| Crystal | Space group | System | Theory | Remark | Highest optical phonon frequency at Γ [cm-1] |
|---|---|---|---|---|---|
| KH$_2$PO$_3$S | Cm, no. 8 | biaxially strained by +3% in the (001) plane | DFT-PBEsol | without LO-TO splitting | 2474 |
| Ca$_2$Fe$_2$Pb$_2$C | C2/m, no. 12 | - | PET-OMat-S (machine-learned potential) | without LO-TO splitting | 790 |
| beta-brass (CuZn) | - | biaxially strained by +0.75% in the (111) plane | DFT (LDA) | without LO-TO splitting | 240 |
| Ca$_2$ZnIn$_2$ | C2/m, no. 12 | - | SevenNet-l3i5 (machine-learned potential) | without LO-TO splitting | 161 |
| C$_{18}$H$_{16}$S$_2$ | P2$_1$/c, no. 14 | at p = 1.5 GPa | rVV10 | without LO-TO splitting | 3136 |
| C$_{14}$H$_{10}$Ga$_2$Cl$_4$O$_4$ | P-1, no. 2 | - | rVV10 | without LO-TO splitting | 3123 |
| CoTi2Te4 | C2/m | - | DFT-PBEsol | without LO-TO splitting | 272 |
| K2SnI6 | P4/mnc | - | PET-OMat-S (machine-learned potential) | without LO-TO splitting | 149 |